Computed values

crystal & space group & functional & B0 [GPa] \\
\hline
ordered Ga0.5Al0.5Si3As & R3m & r²SCAN+rVV10 & 88 \\